Calculated properties

MACE-MPA-0 (machine-learned potential) predicts that L12 MnPt3 (Pm-3m) has a minimum optical phonon frequency ω_min at the Γ point (imaginary modes negative) of 113.9 cm⁻¹.

LDA predicts that GeSnS2Te2 (P3m1) has a computed band gap Eg of 0.0 eV.